HSE06 predicts that the In-In pair (In(Sn)–In(Sn)) in rutile tin(IV) oxide (charge +1, spin 3/2, about C1 symmetry, nucleus: Sn with 6 O at 2.01 to 2.17 Å, 3.79 Å from the atom with the most spin) (remark: a lower, rearranged state exists; a state with opposed spins is lower; the ground state is unsure; the isotropic part lacks core polarization) has an isotropic component of the tin-119 hyperfine tensor of 37.4 MHz and an axial component b of the tin-119 hyperfine tensor (A∥ = A_iso + 2b) of 1.84 MHz.